Crystal, Space group, expt., Method, Result
MgSiO3, Ibam, "MgSiO3 (enstatite, Pbca): band gap 8.8 eV (300 K, normal-incidence specular reflectance)", PBEsol, calculated minimum vertical band gap 4.734 eV
Sr2SeTe, R-3m, -, PET-OMAD-S (machine-learned potential), Voigt–Reuss–Hill shear modulus 23.48 GPa; Young's modulus (Voigt–Reuss–Hill average) 57.56 GPa; stiffness matrix element C11 63.80 GPa; stiffness matrix element C12 16.16 GPa; stiffness matrix element C13 24.28 GPa; stiffness matrix element C33 57.90 GPa